1. intermetallic La8Ru3Pt2 (space group P-1, triclinic), neutral platinum-on-lanthanum antisite defect (site 2 of 4), 26-atom supercell: DFT-PBEsol density of states within about 0.4 eV of the Fermi energy 0.648 states/eV per atom
2. ordered Hf0.5Zr0.5Ni6Sb (space group I4/mmm, tetragonal): DFT-r2SCAN density of states within about 0.4 eV of the Fermi energy 0.528 states/eV per atom, HfNi6Sb–ZrNi6Sb mixing energy (P4/mmm endmembers as reference) 0.211 meV/atom
3. tantalum niobium molybdenum carbide (Ta5Nb2MoC8) (space group C2/m, monoclinic), neutral boron at an interstitial site, 32-atom supercell: DFT-PBEsol density of states within about 0.4 eV of the Fermi energy 0.298 states/eV per atom
4. D024 TiPd3 (space group P6_3/mmc, hexagonal), bismuth at the titanium position (site 2 of 2), 1 out of 12: HSEsol density of states within about 0.4 eV of the Fermi energy 0.278 states/eV per atom
5. Ti3Cr2Si3 (space group P63/mcm), neutral H interstitial, 32-atom cell: mBEEF (remark: doubtful: the average over energy may be far from the value at the Fermi level itself, and can even change the other way) density of states within about 0.4 eV of the Fermi energy 0.716 states/eV per atom
6. intermetallic Nb10LiGa7 (space group Cm, monoclinic), widely separated impurity pair: SOGGA density of states within about 0.4 eV of the Fermi energy 0.549 states/eV per atom
7. CaNb3O6 (space group Immm), Cl substituting for O (site 3 of 3), 1 in 24: DFT-PBEsol density of states within about 0.4 eV of the Fermi energy 0.371 states/eV per atom
8. indium gold zirconium telluride (InAuZrTe3) (space group Cmcm, orthorhombic): DFT-PBEsol density of states within about 0.4 eV of the Fermi energy 0.271 states/eV per atom, arithmetic mean of the Voigt and Reuss shear moduli 20.21 GPa, isotropic Young's modulus in the Voigt–Reuss–Hill (VRH) scheme 51.11 GPa, Poisson's ratio (Voigt–Reuss–Hill average) 0.264, longitudinal wave velocity of the polycrystalline aggregate 2.769 km s⁻¹, S-wave velocity of the polycrystalline material 1.567 km s⁻¹
9. Ir5Sn7 (space group I4mm), In substituting for Sn (site 1 of 3), 1 in 21: DFT-HSE06 density of states within about 0.4 eV of the Fermi energy 0.301 states/eV per atom
10. intermetallic Pt2Cu3 (space group Pm, monoclinic), neutral copper-on-platinum antisite defect (site 1 of 4), 30-atom supercell: DFT-r2SCAN density of states within about 0.4 eV of the Fermi energy 0.487 states/eV per atom
11. intermetallic Mg14GaSn (space group P-6m2, hexagonal), neutral tin-on-magnesium antisite defect (next to 1 Ga, 10 Mg and 1 Sn), 32-atom supercell: SCAN density of states within about 0.4 eV of the Fermi energy 0.396 states/eV per atom
12. Sc8C3O (space group R-3m, rhombohedral), titanium at the scandium position (next to 3 C), 1 out of 16: r²SCAN+SOC density of states within about 0.4 eV of the Fermi energy 0.607 states/eV per atom